Q: What does rev-vdW-DF2 give for the SiH₂I adsorbate on the Si termination of NbSi₂(101̄2) with an existing CH₃O adlayer (7.8 CH₃O nm⁻²) (1.53 nm² cell) (remark: this method missed its lab check on clean surfaces; the surface itself rearranges; the layer rearranges into a higher form than its reference, and a lower one may exist; an adsorbed state may be short-lived; a bond is so stretched that an adsorbate may be little more than its pieces; the clean surface was searched harder than the layer)?
A: The ΔE_ads relative to the clean surface (positive = weaker adsorption) is 1.77 eV.

Q: What does HSE06 on r2SCAN geometries give for an O atom (bonded to 4 Zn at 1.95 to 2.06 Å) (the higher in coupling of 2 such) in gallium zinc oxide (amorphous, 1 Ga per 5 Zn) (defect-free, quenched sample 6) (remark: such values missed their lab check; a learned potential made the glass)?
A: The ¹⁷O C_Q is 2.59 MHz.

Q: What does HSE06 on r2SCAN geometries give for an O atom (neighbours Ga at 1.86 Å (which has 4 O), Ga at 1.88 Å (4 O), Zn at 2.00 Å (3 O); 3.09 Å from the defect) at an O vacancy holding one H (charge 0; as H on metal; the missing O was bonded to 1 Ga and 2 Zn; nearest metals Zn at 1.8 Å, Ga at 1.9 Å, Zn at 2.0 Å, Zn at 2.7 Å and Zn at 3.3 Å) in amorphous InGaZnO₄ (remark: a learned potential made the glass; it may ionize in a larger cell; this form is never the stable one in HSE06)?
A: The spin-up minus spin-down s-electron count in the atomic PAW sphere is 0.004 electrons and the p spin population ρp inside the atom's PAW sphere is 0.037 electrons.

Task: estimate the LAK on r2SCAN geometries result for an O atom (neighbours Ga at 1.80 Å (which has 4 O), In at 2.04 Å (5 O), In at 2.32 Å (6 O); 3.34 Å from the defect) at an O vacancy holding one H (charge -1; as H on metal; the missing O was bonded to 2 In and 2 Zn; nearest metals Zn at 1.7 Å, In at 2.2 Å, Zn at 2.3 Å, In at 2.6 Å and Zn at 3.7 Å) in non-crystalline In–Ga–Zn oxide with [In]:[Ga]:[Zn] = 3:1:1 (remark: such values missed their lab check; a learned potential made the glass; it may ionize in a larger cell; metals trap two of the electrons, and in HSE06 such forms are almost never as stable as charge +1).
Answer: ¹⁷O C_Q -4.09 MHz and EFG asymmetry parameter η 0.74

Q: What does PBE0-D3(BJ)/SMD//B3LYP-D4 give for the aqueous oxidation of the Ge-Si bond of Ge(SiH3)(OH)2-SiH3 (a cluster model of SiGe) by H2O2 with HCl (3 further explicit waters, etchant at 1 mol/L, its parts already together, a second alternative to the lowest path found, multistep oxidation) (remark: this method missed its lab check; ωB97M-V's barriers for Ge and SiGe are far above those from measured etch rates)?
A: The maximum Gibbs energy rise from the reactants or any minimum to a later transition state at 25 °C is 92.8 kJ mol⁻¹.

Q: What does RPBE//rev-vdW-DF2 give for the elementary step Ru(CH₂CHCHCH₂)(CO)₃* → Ru(CH₂CHCHCH)(CO)₃* + H* on H-covered Ru(0001) with 10.1 preadsorbed H atoms per nm² (1.59 nm² cell) (remark: a ligand is bound by another atom than usual; the search may have missed a lower arrangement of the layer)?
A: The activation energy from the adsorbed reactant is 0.65 eV.

Q: What does rev-vdW-DF2 give for the reaction Ta(CH3OH)(CH3O)(NH2)* → Ta(CH3O)(NH2)* + CH3OH* on N-terminated ε-TaN(10-11)?
A: The stretched Ta-O bond length in the TS geometry (bond breaking) is 3.65 Å, the magnitude of the TS imaginary frequency with the slab atoms held fixed is 63 cm^-1, the net QTAIM charge on the adsorbate in the transition state is 0.62 e and the ZPE correction to Ea,fwd is -0.02 eV.

Q: What does r2SCAN with HSE06 band edges + a polaron self-interaction correction give for the point defect B_Si in zircon (ZrSiO₄) (remark: a charge may not be stable; the host's gap may be too narrow; the carriers probably lie mostly on the host's atoms; this method missed its lab check)?
A: The acceptor level (−/0) above Ev is 1.45 eV and the acceptor level (−/0) below Ec is 5.00 eV.

Q: What does harmonic transition-state theory on optB88-vdW//rev-vdW-DF2 give for the reaction of adsorbed MoI₄ with adsorbed SiCl₃ to adsorbed MoI₃ and adsorbed SiCl₃I on Mo/Si-terminated tetragonal MoSi₂(110) (remark: the same calculation in rev-vdW-DF2 missed its lab check on barriers)?
A: The log10 of the forward reaction rate per site in s⁻¹ at unit coverages and 200 °C is 4.8, the log10 of the forward reaction rate per site in s⁻¹ at unit coverages and 300 °C is 6.2, the log10 of the forward reaction rate per site in s⁻¹ at unit coverages and 400 °C is 7.2 and the log10 of the backward rate constant in site⁻¹ s⁻¹ at 300 °C and unit coverages is 11.8.

Q: What does optB86b-vdW on r2SCAN geometries give for Li migration by the vacancy mechanism in Ni2Al3 [P-3m1] (on Al's site, paired with a vacancy of Al) (remark: not checked against measurements; the host rearranges differently round the pair and the lone vacancy; in the lowest pair an atom of Ni has filled the Al vacancy and left its own site empty)?
A: The vacancy–solute binding energy, positive for attraction is 0.11 eV.

Task: estimate the PBEsol ΔSCF on r2SCAN+rVV10 geometries result for a C atom (bonded to 3 H and N; one of 8 alike) of intact adsorbed Ti(NMe2)4 on Mo(110) slab with a p(2×1) array of O adatoms in threefold-coordinated hollows (½ monolayer) (coverage 0.89 per nm²) (remark: its lab check passed, but had no case like this; at best metastable, as a reacted form is lower).
Answer: C 1s binding energy (referenced to the Fermi level, calibrated to one measured line) 285.03 eV

Task: estimate the DFT-HSE06 result for the (As_N + Mn_Ga) complex in α-GaN (charge +2, spin 1, about C3v symmetry, nucleus: Mn with 3 N at 1.80 to 1.81 Å and 1 As at 2.23 Å, part of the defect and with the most spin) (remark: transition-metal guests' couplings missed their lab check; the orbital term is left out, and may be large).
Answer: lowest-magnitude ⁵⁵Mn principal HFCC Aii 41.8 MHz, ⁵⁵Mn A-tensor principal component (middle by magnitude) -91.8 MHz, strongest principal component of the manganese-55 hyperfine interaction -91.8 MHz and core contribution to the isotropic hyperfine coupling A_iso(⁵⁵Mn) -303 MHz

Task: estimate the DFT-r2SCAN result for the point defect Re_Y in YAG (Y₃Al₅O₁₂) [No. 230] (remark: this charge state isn't settled).
Answer: r_min(Re–O), charge state q = +1 2.17 Å, off-center displacement of Re (charge state +1) 0.00 Å, r_min(Re–O), charge state q = 0 2.25 Å and off-center displacement of Re (charge state 0) 0.01 Å

Q: What does PBEsol ΔSCF on r2SCAN+rVV10 geometries give for a C atom (in a molecule with no bond to the surface; bonded to 2 H, N and C) of intact adsorbed HNEtMe on hydroxylated α-cristobalite SiO₂(101) (single silanols, 4.9 OH/nm²) (coverage 0.61 per nm²) (remark: its lab check passed, but had no case like this; at best metastable, as a reacted form is lower)?
A: The C 1s binding energy (referenced to the vacuum level of the adsorbate-free surface, calibrated to one measured line) is 291.62 eV.

Q: What does DFT-r2SCAN give for an unsupported 1.13-nm-thick nanosheet with (101̄0) faces, made of VSi₂ [No. 180] (17 atomic layers, both faces Si-terminated and cut 0.64 Å above the next Si layer, 300 K, current along [1-210], by projection on atomic spheres) (remark: magnetic here, unlike the bulk, perhaps spuriously; functionals differ widely on its moments)?
A: The fraction of the ballistic conductance carried by layer 1 from the top (Si) is 3.5 %, the fraction of the ballistic conductance carried by layer 2 from the top (Si) is 0.9 %, the fraction of the ballistic conductance carried by layer 3 from the top (V) is 18.8 %, the fraction of the ballistic conductance carried by layer 4 from the top (Si) is 0.7 %, the fraction of the ballistic conductance carried by layer 5 from the top (Si) is 0.8 % and the fraction of the ballistic conductance carried by layer 6 from the top (V) is 10.6 %.

Task: estimate the optB86b-vdW result for a parallel bilayer of MoSi2N4 in AbBcBbA AbBcBbA stacking (under a vertical pressure of 2 GPa, sites lettered from the bottom, anions in capitals) (remark: not checked against measurements).
Answer: energy (enthalpy) relative to AbBcBbA BcCaCcB stacking 98.82 meV per unit cell and interlayer spacing d (between the facing atomic planes) 3.251 Å